According to r2SCAN meta-GGA, BNi4Si (space group P2_1/m) has a net spin moment of 0.00 μ_B/atom.